r2SCAN + Landauer transport gives interstitial S atom at the asymmetric Σ75 interface joining (3 $\bar{4}$ 0) and (2 $\bar{1}$1 10) faces of fcc Cu grains, 52.2° misorientation (site ranked 57 of 62 by stability with a machine-learned interatomic potential (1 = most stable), 1.04 solute atoms/nm²) (remark: this method missed its lab check on pure metals' clean boundaries; it moved off that site as it relaxed; may depend on the cell's size; may not be converged) a specific resistance added to the clean boundary's of 0.1 fΩ m², a specific resistance of 0.296 fΩ m², a mean electron reflection probability of 25.7 % and a Landauer conductance per area of 0.8680 ×10¹⁵ S/m².
HSE06 (partly with r2SCAN force constants) + T-matrix and Boltzmann transport predicts that the Si$_\text{N}$ defect in AlN (charge state -1, free-carrier scattering neglected, defect concentration 1 × 10²⁰ cm⁻³, T = 300 K, RTA) (remark: the same calculation in r2SCAN missed its lab check on dopants that give free carriers; the defect's scattering is probably a little low; the change in the bonds probably reaches beyond the atoms calculated) has a phonon frequency (below which 50% of the heat is carried) of 3.1 THz and a phonon mean free path (below which 50% of the heat is carried) of 470 nm.